Simulation summary

Within r2SCAN+rVV10, the band of the wag of CH2 bonded to two C (one mode per cell) at the reacting site before the step O-H* + O-Si(nPr)Cl2* → (O)2Si(nPr)Cl* + HCl (earlier: Si(nPr)Cl3 binds at O-H and loses Cl as HCl) on amorphous SiO2 with a surface OH density of 4.1 nm⁻² (computational cell 1.5 nm² in area) (remark: not checked against measurements; one small patch, and a learned potential made the glass) is found to have an IR intensity per cell with the field normal to the surface of 0.2 km/mol.
polar orthorhombic (Pca21) Hf0.5Zr0.5O2 with Ti on 12.5% of the cation sites ((111) layer under equibiaxial strain of -2%, one Hf14Zr14Ti4O64 special quasi-random cell, domain-wall-free switching through Pbcm with oxygen displaced across the cation layers) was studied in GGA-PBEsol (remark: not checked against measurements), where its ferroelectric switching barrier equals 104.6 meV per formula unit, its energy of the switched state relative to the initial state, with the dopant sites unchanged equals -2.2 meV per formula unit and its spontaneous polarization Ps (half the switched charge along c) equals 65.8 μC cm⁻².
the reaction SiH3N(CH3)2* → SiH2N(CH3)2* + H* on Si-terminated tetragonal WSi2(112) precovered with 14.5 F per nm² (1.24 nm² cell) was studied in harmonic transition-state theory on r2SCAN+rVV10//rev-vdW-DF2 (remark: the same calculation in rev-vdW-DF2 missed its lab check on clean surfaces' barriers; the surface itself rearranges; the layer rearranges into a higher form than its reference, and a lower one may exist; the layer has a lower arrangement that the search missed; may include a further rebuilding of the surface; may be too fast, as any rise to the separated fragments isn't counted), where its log10 k_fwd (s⁻¹) at 200 °C equals 3.7, its log10 k_fwd (s⁻¹) at 300 °C equals 5.3 and its log10 k_fwd (s⁻¹) at 400 °C equals 6.4.
Cl on O's site next to Zn on Ga's site in beta-Ga2O3 (C2/m) (charge +1, spin 1/2, on the Ga site with 4 O at a mean 1.84 Å and the O site with 3 Ga at a mean 1.91 Å, about C1 symmetry, nucleus: Ga with 4 O at 1.81 to 1.89 Å, 3.26 Å from the atom with the most spin) was studied in DD-PBE0 on HSE06 geometries (remark: the sign means little, as η is near 1), where its CQ(⁶⁹Ga) equals -26.0 MHz.
Within ωB97M-V/SMD//B3LYP-D4, the intermediate in the aqueous cleavage of the Si-O bond of Si(OSiH3)(OH)F-OSiH3 (a cluster model of SiO2) by OH⁻ with N(CH3)4⁺ (3 further explicit waters, etchant at 1 mol/L, its parts already together, associative path; at this point: adduct) is found to have a Si-O Wiberg bond order (bond to the leaving group) of 0.54, an intrinsic atomic orbital partial charge on the central silicon atom of 1.89 e and a charge of the departing O atom in the intrinsic atomic orbital basis of -1.01 e.
In-doped ZnTe (F-43m, 2.8×10²⁰ cm⁻³, 1.56% of Zn sites substituted) (regular array of uncharged dopant atoms, r2SCAN+rVV10-optimized cell of the undoped host, spin-orbit effects omitted) was studied in r2SCAN meta-GGA (remark: not checked against measurements; its carriers are neither clearly free nor bound), where its ΔE_VBM (doped minus undoped, host cores aligned) equals -0.001 eV, its remaining spectral weight at the top of the valence band equals 99 %, its proportion of the VBM wavefunction residing on In equals 0.2 % and its spin splitting at the top of the valence band (E_minority − E_majority) equals 0.005 eV.
Within HSE06 ΔSCF on r2SCAN+rVV10 geometries, a C atom (in a molecule with no bond to the surface; bonded to 2 H, N and C) of intact adsorbed BuNH2 on Si(100)-(2×1) slab with one OH at the same end of every dimer in a row and one H at the opposite end (coverage 0.85 × 10¹⁴ cm⁻²) (remark: not checked against measurements; the surface is metastable, as it has a lower form) is found to have a core-level C 1s binding-energy shift (relative to C bonded to 2 H, N and C in gaseous BuNH2) of -0.83 eV.
The complex formed by oxygen replacing nitrogen and sulfur replacing nitrogen in aluminium nitride (AlN) (defect charge 0, C1 point symmetry) was studied in HSE06 at r2SCAN's lattice, where its average distance between the defect O atom and 2 neighboring Al atoms equals 1.772 Å.
Cerium replacing zinc in zinc monoxide (ZnO) (charge state +2, free-carrier scattering neglected, directionally averaged) was studied in HSE06 (partly with r2SCAN force constants) + T-matrix and Boltzmann transport (remark: the same calculation in r2SCAN missed its lab check on dopants that give free carriers; the defect's scattering is probably a little low), where its lattice thermal conductivity at 300 K for a defect concentration of 1 × 10¹⁷ cm⁻³ equals 54.0 W/m·K, its kL (300 K, defect conc. 1e18 cm⁻³) equals 52.4 W/m·K, its kL (300 K, defect conc. 1e19 cm⁻³) equals 44.0 W/m·K, its lattice thermal conductivity at 300 K for a defect concentration of 1 × 10²⁰ cm⁻³ equals 24.4 W/m·K and its 300 K lattice thermal conductivity at a defect density of 1E21 cm-3 equals 8.34 W/m·K.
Within PBEsol on HSE06 geometries, F on O's site next to interstitial H in theta-Al2O3 (C2/m) (charge -1, spin 1/2, on the O site with 3 Al at a mean 1.83 Å, about C1 symmetry, nucleus: O with 3 Al at 1.76 to 1.79 Å, 1.76 Å from the atom with the most spin) (remark: this charge is never the stable one) is found to have an isotropic ¹⁷O hyperfine constant A_iso of -130 MHz, an electron–nuclear dipolar coupling constant T for ¹⁷O (A∥ = A_iso + 2T) of -8.89 MHz, a nuclear quadrupole coupling constant of ¹⁷O of 2.89 MHz and a Voronoi atomic spin population ρ of 0.069 electrons.
Within B3LYP-D4/C-PCM, Sn–O bond cleavage in Sn(OH)3-OSn(OH)3 (a cluster model of SnO2) by HF in aqueous solution (with 6 extra explicit water molecules and 1 M etchant, route where the new group first attaches to the metal) (remark: this method missed its lab check; the vibrations don't confirm a saddle; the metal has fewer neighbors than in many solids, so may react far more easily than its film; the metal may hold too few waters; ωB97M-V's barriers on metals are below measured ones; forms with a further bridge, which can be much lower, were left out) is found to have an increase in Gibbs energy at 25 °C across the pair of points setting the barrier in ωB97M-V of 52.5 kJ mol⁻¹.
Within r2SCAN meta-GGA, a Zn atom (bonded to 5 O at 2.02 to 2.13 Å) in a-InZnO (In:Zn = 1:3) (non-defective cell, melt-quench realization 5) (remark: such values missed their lab check; a learned potential made the glass; the sign means little, as η is near 1) is found to have a ⁶⁷Zn C_Q of 5.0 MHz and a quadrupolar asymmetry parameter ηQ of 0.93.
Within r2SCAN meta-GGA, cleavage through a sheet of Sn on Cu sites in the (111) plane of Cu (Fm-3m) (18.09 Sn per nm² or 1 per primitive cell of the plane, neutral cell, cut between atomic planes 2.06 Å apart) (remark: not checked against measurements) is found to have a change in work of separation per Sn solute atom vs. the undoped crystal, without surface relaxation of -0.64 eV, a σ_max of the rigid traction–separation curve of 7.34 GPa and a relative change in peak traction with respect to the pure crystal of -67.0 %.
Within r2SCAN-D4//ωB97X-D3(BJ), the gas-phase dissociative electron attachment e⁻ + Co(tBu-dad)2 → Co(tBu-dad)⁻ + tBu-dad (tBu-dad: 1,4-di-tert-butyl-1,4-diazabutadiene) (remark: not checked against measurements; a ground state's spin is unsure) is found to have a thermodynamic threshold energy at 0 K of 2.61 eV.
Within RPBE//rev-vdW-DF2, AlH(CH3)2 adsorbed on Al-terminated RuAl(100) precovered with 5.6 Cl per nm² (slab area 1.07 × 10⁻¹⁴ cm² per cell) (remark: the same calculation in rev-vdW-DF2 missed its lab check on clean surfaces; the search may have missed a lower arrangement of the layer) is found to have an E_ads (negative if bound) of -1.01 eV and a change in adsorbate binding energy from the clean surface (positive = weakened, negative = strengthened) of 0.27 eV.
The complex formed by an arsenic antisite on the gallium site and magnesium replacing gallium in gallium monoarsenide (GaAs) (minimum-energy configuration at every charge state) was studied in DD-r2SCAN, where its (0/−) charge transition level above the VBM equals 1.04 eV, its pressure coefficient of the (0/-1) transition level relative to the valence band maximum equals 22 meV/GPa and its pressure coefficient of the depth of the (0/-1) charge transition level below the conduction band edge equals 92 meV/GPa.
An interstitial argon atom in InAl3As4 (P-43m) (ordered alloy, chemical potentials referenced to the elemental phases) was studied in HSE06 hybrid DFT (remark: a lower state may be missing; not checked against measurements), where its ΔHf (EF = E_VBM + Eg/2) equals 4.35 eV, its energetically most favorable charge state, Fermi level halfway between VBM and CBM equals 0.00 e, its formation energy at the VBM for charge state +2 equals 3.79 eV and its formation energy at the VBM for charge state 0 equals 4.35 eV.
Within DLPNO-CCSD(T)/CBS//B3LYP-D4 plus ωB97M-V/SMD solvation, the aqueous cleavage of the Si-H bond of Si(SiH3)3-H (a cluster model of silicon) by F⁻ (1 further explicit water, etchant at 1 mol/L, associative path) (remark: this method missed its lab check; with so few waters the barrier may be far off) is found to have a maximum Gibbs energy rise from the reactants or any minimum to a later transition state at 25 °C of 78.8 kJ mol⁻¹ and a lg(k/s⁻¹) per bond from Eyring theory at 25 °C and c(etchant) = 1 mol/L of -1.0.
A surface Pt atom (bonded to 9 Pt, and to Cl of the adsorbate; level with the adsorbate-free surface's top heavy atom; one of 6 alike) beside reacted Cl2 (split into 2 × Cl (on Pt)) on bare Pt(111) slab (coverage 0.94 × 10¹⁴ cm⁻²) was studied in r2SCAN+rVV10 (remark: other products may be lower), where its minimum Pt–Pt bond length equals 2.68 Å, its longest Pt–Pt bond length equals 2.96 Å and its Pt–Cl(ads) bond length equals 2.46 Å.
Within ωB97M-V//r2SCAN+rVV10, the reaction Hf(C2H5)3* + F* + C2H6(g) → Hf(C2H5)4* + HF(g) at a top Hf atom (originally bonded to 6 F) on amorphous HfOF2 (periodic surface cell, 1.39 nm² in area) (remark: not checked against measurements; one site of one small amorphous model) is found to have an energy of reaction for ligand uptake of 2.96 eV.
Within r2SCAN+rVV10, the Ag(001)/BaTiO3(001)/SrRuO3(001) capacitor, listed top to bottom, with SrO-ended SrRuO3 and tetragonal P4mm BaTiO3, in short circuit (N = 17 cation planes, TiO2 termination, cubic-perovskite SrRuO3 and fcc Ag strained into registry with the film, abrupt monodomain model, down-polarized, counting from the top interface) (remark: not checked against measurements) is found to have a LDOS at EF (cation plane 13) of 0.0012 per eV per cation, a LDOS at EF (cation plane 14) of 4e-05 per eV per cation, a LDOS at EF (cation plane 15) of 0.0055 per eV per cation, a LDOS at EF (cation plane 16) of 0.0013 per eV per cation and a LDOS at EF (cation plane 17) of 0.079 per eV per cation.
orthorhombic (oIII, Pca2_1) HfO2 with 3.12% of its oxygen sites left vacant without charge compensation ((001) film, +2% biaxial strain, Hf32O62 supercell, uniform switching with polar and spacer layers exchanging roles) was studied in r2SCAN meta-GGA (remark: not checked against measurements), where its ferroelectric switching barrier equals 28.2 meV per formula unit, its energy of the switched state relative to the initial state, with the dopant sites unchanged equals 17.9 meV per formula unit and its spontaneous polarization Ps (half the switched charge along c) equals 44.5 μC cm⁻².
the aqueous cleavage of the Si-P bond of SiH2(OH)-PH2 (a cluster model of phosphorus-doped silicon) by F⁻ with NH4⁺ (3 further explicit waters, etchant at 1 mol/L, its parts already together, associative path) was studied in r2SCAN-D4/SMD//B3LYP-D4 (remark: this method missed its lab check), where its maximum Gibbs energy rise from the reactants or any minimum to a later transition state at 25 °C equals 43.2 kJ mol⁻¹ and its decadic logarithm of the Eyring–Polanyi rate per bond in s⁻¹ at 25 °C with the pre-formed etchant complex at 1 mol dm⁻³ equals 5.2.
Within r2SCAN on HSE06 geometries, the complex formed by a carbon antisite on the silicon site and oxygen replacing carbon in 4H-carborundum (4H polytype, charge +1, spin 1/2, on the hexagonal site of C and the quasi-cubic site of Si, about Cs symmetry, nucleus: C with 1 C at 1.56 Å and 3 Si at 1.91 to 1.95 Å, 1.56 Å from the atom with the most spin, mean of 3 alike) is found to have a Voronoi atomic spin population ρ of 0.013 electrons.
A C atom (bonded to H, 2 C and Hf; one of 5 alike) of intact adsorbed HfCp(NMe2)3 on clean monoclinic HfO2(001) slab (coverage 0.95 × 10¹⁴ cm⁻²) was studied in r2SCAN ΔSCF on r2SCAN+rVV10 geometries (remark: its lab check passed, but had no case like this; the surface is metastable, as it has a lower form; partly dissociated, with a bond stretched by over 18%; a bond of the surface opens), where its C 1s binding energy (referenced to the vacuum level of the adsorbate-free surface, calibrated to one measured line) equals 289.61 eV.
Within DFT-LDA, polar orthorhombic HfO2 (space group 29) with cation-site Y at 6.25% and compensating O vacancies on 1.56% of the O sublattice (in-plane cell vectors of the polar phase's (001) plane scaled by +2% biaxial strain, own orientation of lowest energy, one special quasi-random Hf30Y2O63 cell) (remark: not checked against measurements) is found to have a minimum pseudocubic lattice parameter of 4.930 Å, a pseudocubic lattice parameter bpc, with apc ≤ bpc ≤ cpc of 5.092 Å and a maximum pseudocubic lattice parameter of 5.298 Å.
Within r2SCAN meta-GGA, a Zn atom (bonded to 4 O; 3.75 Å from the defect) at an O vacancy (charge 0; the missing O was bonded to 1 In, 1 Ga and 1 Zn; nearest metals Zn at 1.6 Å, Ga at 1.6 Å, In at 2.2 Å, Ga at 3.2 Å and Ga at 3.7 Å) in amorphous indium gallium zinc oxide with an atomic ratio of In:Ga:Zn = 3:2:1 (remark: such values missed their lab check; a learned potential made the glass) is found to have a ⁶⁷Zn C_Q of -18.0 MHz and a quadrupolar asymmetry parameter ηQ of 0.80.
Within RPBE on rescaled rev-vdW-DF2 geometries, Nb substituted for one Si atom 0.3 Å below the Si-terminated C49-TiSi2(021) surface (lattice parameters a < c < b) (remark: the same calculation in rev-vdW-DF2 missed its lab check on pure metals; the real surface would probably be partly covered by its own adatoms) is found to have an E_sub (Nb replacing Si, solid Nb and Si as references) of 1.38 eV and a ΔE_seg (this site minus the equivalent site at 5.1 Å depth) of -0.65 eV.
Within r2SCAN+rVV10, antipolar orthorhombic (Pbca) HfO2 with Ag on 6.25% of the cation sites and compensating vacancies on 4.69% of the O sites (stress-free, one quasi-random Hf30Ag2O61 cell) is found to have an average Bader charge of Ag of 0.64 e, an average Bader charge of Hf of 2.72 e and an average Bader charge of O of -1.36 e.
Within B3LYP-D4/C-PCM, the first transition state in the aqueous cleavage of the Si-Ge bond of Si(OH)F2-GeH3 (a cluster model of SiGe) by water (3 further explicit waters, in pure water, associative path; at this point: Si-O forms and 2 H transfers) is found to have a distance between the central Si and the leaving Ge of 2.403 Å, a magnitude of the imaginary vibrational frequency of 496 cm-1, a r(Si–O, forming) of 1.808 Å and an angle between the incoming and leaving groups at the reaction center of 90 deg.
Within r2SCAN+rVV10, the reaction Ca-O + H2 → Ca-H + H-O of one molecule with one Ca-O bond in a-CaMgSi2O6 (one 2.36-Å bond chosen as typical, the Ca under attack bonded to 6 O, the departing O to 1 Si, 1 Mg and 1 Ca at 104° and 129° to that bond) (remark: a learned potential made the glass; other bonds change too; the attacked bond doesn't fully break) is found to have a ΔZPE of reaction (vs. free molecule + bare glass) of 0.21 eV.
B trapped at a vacancy in W (Pm-3n) (the lowest of the inequivalent W sites, B next to 8 W, including the vacancy's formation, B taken from α-rhombohedral B) was studied in r2SCAN meta-GGA (remark: not checked against measurements), where its E_sol (no ZPE) equals 2.50 eV.